Calculated properties

- the reaction cyclo[CCCHCH(O)CHCH]* + O* → cyclo[CCCHCCH(O)CH]* + OH* on Ir(100): rev-vdW-DF2 stretched C-H bond length in the TS geometry (bond breaking) 1.58 Å, length of the forming H-O bond in the transition state 1.12 Å, modulus of the imaginary harmonic frequency of the transition structure on a rigid slab 661 cm⁻¹, net Bader charge of the adsorbate at the transition state -1.53 e, change in forward activation energy on including zero-point energy -0.16 eV
- surface step CH$_2$CH* + O* → CH$_2$C* + OH* on the (100) face of rhodium: rev-vdW-DF2 stretched C-H bond length in the TS geometry (bond breaking) 1.36 Å, length of the forming H-O bond in the transition state 1.23 Å, modulus of the imaginary harmonic frequency of the transition structure on a rigid slab 1418 cm⁻¹, net Bader charge of the adsorbate at the transition state -0.82 e, change in forward activation energy on including zero-point energy -0.07 eV
- reaction NiCp(NO)* → Ni(cyclo[CCHCHCHCH])(NO)* + H* on Al/Ni-terminated NiAl(110) precovered with 10.7 H per nm², A = 0.94 nm²: rev-vdW-DF2 (remark: the barrier may be too high, as the path starts above the reactants' lowest state; the layer rearranges into a higher form than its reference, and a lower one may exist) stretched C-H bond length in the TS geometry (bond breaking) 1.87 Å, modulus of the imaginary harmonic frequency of the transition structure on a rigid slab 42 cm⁻¹, net Bader charge of the adsorbate at the transition state -2.19 e, change in forward activation energy on including zero-point energy -0.15 eV
- reaction Mo(CH2CHCH2)Cp(CO)2* → Mo(cyclo[CCHCHCHCH])(CH2CHCH2)(CO)2* + H* on Mo(110) precovered with 9.1 CO per nm², A = 1.75 nm²: rev-vdW-DF2 (remark: the barrier may be far too high, as the path may not begin at the reactant's lowest pose) stretched C-H bond length in the TS geometry (bond breaking) 1.38 Å, modulus of the imaginary harmonic frequency of the transition structure on a rigid slab 764 cm⁻¹, net Bader charge of the adsorbate at the transition state -1.46 e, change in forward activation energy on including zero-point energy -0.15 eV